InSn intermetallic (Pm-3m, cubic) by DFT (LDA) (remark: doubtful: it includes the strain energy of another functional's geometry) → mixing enthalpy (reference states: In and Sn, both in space group Im-3m) 9.963 meV atom⁻¹